Calculated properties

Task: estimate the GLLB-SC result for monoclinic BaIn2F8 [C2/m].
Answer: calculated excess of the least direct gap over the band gap in GLLB-SC 0.00 eV

Task: estimate the GLLB-SC result for monoclinic Cu2Ga2Se3S [C2].
Answer: calculated excess of the least direct gap over the band gap in GLLB-SC 0.00 eV